Q: What does AM05 give for monoclinic Zr$_6$Ni$_2$ON in No. 12 (remark: doubtful: it includes the strain energy of another functional's geometry)?
A: The energy of mixing from Zr3NiO and Zr3NiN in the Cmcm structure is -5.391 meV/atom.